When Ta randomly substituted for Cu in Cu (Fm-3m) (2.9 per 100 lattice sites, atoms at rest, averaged over directions) is calculated with r2SCAN + Kubo-Greenwood on PBEsol geometries, the ρ<sub>0</sub> is 36.2 μΩ·cm and the concentration-normalised residual resistivity of the defects is 13 μΩ cm per % of sites.

We ran PBEsol + Kubo-Greenwood on randomly placed In atoms on Al sites in CuAl2 (I4/mcm) (24.8 per 100 lattice sites, or 37% of the Al sites, atoms at rest, averaged over directions) and found that its ρ<sub>0</sub> is 5.3 μΩ·cm and its concentration-normalised residual resistivity of the defects is 0.21 μΩ cm per % of sites.

When amorphous Ru72Al18O10 (melt-quenched, atoms at rest) is calculated with r2SCAN + Kubo-Greenwood on PBEsol geometries (remark: this method missed its lab check on glasses; its elements have begun to separate, so it may depend on the cell's size; a learned potential made the glass), the ρ<sub>res</sub> is 138 μΩ·cm.

We ran PBEsol + Kubo-Greenwood on Co<sub>35</sub>Mo<sub>65</sub> in amorphous form (melt-quenched, begun with parallel moments, atoms at rest, two spin channels in parallel) (remark: this method missed its lab check on glasses; spin mixing could raise it; a learned potential made the glass) and found that its ρ<sub>res</sub> is 103 μΩ·cm.

We ran LDA + Kubo-Greenwood on PBEsol geometries on Ru randomly substituted for Al in Al (Fm-3m) (2.9 per 100 lattice sites, atoms at rest, averaged over directions) and found that its ρ<sub>0</sub> is 14.1 μΩ·cm and its concentration-normalised residual resistivity of the defects is 4.9 μΩ cm per % of sites.

We ran PBEsol + Kubo-Greenwood on In randomly substituted for Al in AlNi (Pm-3m) (6.1 per 100 lattice sites, or 12% of the Al sites, atoms at rest, averaged over directions) (remark: the extrapolation to zero broadening is over 20% unsure) and found that its ρ<sub>0</sub> is 3.0 μΩ·cm and its concentration-normalised residual resistivity of the defects is 0.49 μΩ cm per % of sites.

We ran r2SCAN + Kubo-Greenwood on PBEsol geometries on randomly placed Sn atoms on Al sites in RuAl (Pm-3m) (6.1 per 100 lattice sites, or 12% of the Al sites, atoms at rest, averaged over directions) (remark: the extrapolation to zero broadening is over 20% unsure) and found that its ρ<sub>0</sub> is 1.8 μΩ·cm and its concentration-normalised residual resistivity of the defects is 0.29 μΩ cm per % of sites.

When randomly placed Br atoms on W sites in W (Im-3m) (3.0 per 100 lattice sites, atoms at rest, averaged over directions) is calculated with LDA + Kubo-Greenwood on PBEsol geometries (remark: spin-orbit coupling, which is left out, would probably raise it), the ρ<sub>0</sub> is 32.5 μΩ·cm and the concentration-normalised residual resistivity of the defects is 11 μΩ cm per % of sites.

We ran PBEsol + Kubo-Greenwood on Ni<sub>45</sub>Al<sub>30</sub>N<sub>25</sub> in amorphous form (melt-quenched, begun with parallel moments, atoms at rest, two spin channels in parallel) (remark: this method missed its lab check on glasses; spin mixing could raise it; the true value may be far higher, owing to localization; its elements have begun to separate, so it may depend on the cell's size; a learned potential made the glass) and found that its ρ<sub>res</sub> is 280 μΩ·cm.

When randomly placed Al atoms on Cu sites in Cu2Al3 (P-3m1) (6.0 per 100 lattice sites, or 15% of the Cu sites, atoms at rest, averaged over directions) is calculated with PBEsol + Kubo-Greenwood (remark: a cell changed shape, which a film might not allow; it may no longer have this structure), the ρ<sub>0</sub> is 26.9 μΩ·cm and the concentration-normalised residual resistivity of the defects is 4.5 μΩ cm per % of sites.

We ran PBEsol + Kubo-Greenwood on Sb randomly substituted for Si in Si<sub>2</sub>Ti (Fddd) (11.9 per 100 lattice sites, or 18% of the Si sites, atoms at rest, averaged over directions) (remark: the extrapolation to zero broadening is over 20% unsure) and found that its ρ<sub>0</sub> is 17.6 μΩ·cm and its concentration-normalised residual resistivity of the defects is 1.5 μΩ cm per % of sites.

We ran r2SCAN + Kubo-Greenwood on PBEsol geometries on antisite mixing between the sublattices of SiTi (Pnma) (long-range order parameter 0.90, where 1 is ordered and 0 random, begun with parallel moments, atoms at rest, averaged over directions, two spin channels in parallel) (remark: not checked against measurements; spin mixing could raise it; may be somewhat high, as the method gives the perfect crystal a resistivity too; the host has few or slow carriers, so it may be off severalfold; this functional tends to overestimate metals' moments; relaxed without spin) and found that its ρ<sub>0</sub> is 169 μΩ·cm.

We ran PBEsol + Kubo-Greenwood on Rh randomly substituted for Co in CoSi<sub>2</sub> (Fm-3m) (2.9 per 100 lattice sites, or 9% of the Co sites, atoms at rest, averaged over directions) (remark: the extrapolation to zero broadening is over 20% unsure) and found that its ρ<sub>0</sub> is 8.2 μΩ·cm and its concentration-normalised residual resistivity of the defects is 2.8 μΩ cm per % of sites.